In5GaSe6 (space group Cm, #8), ultrathin sheet, 1L nanosheet by PBE+D3 (remark: doubtful: it includes the strain energy of another functional's geometry) => formation energy -0.51 eV/atom
NaSnSb (space group P6_3mc, #186), neutral Sn antisite on the Na site (Sn(Na)), 24 atoms per supercell by r²SCAN => average outward movement of the atoms coordinating the defect site -0.049 Å, maximum host-atom displacement 0.274 Å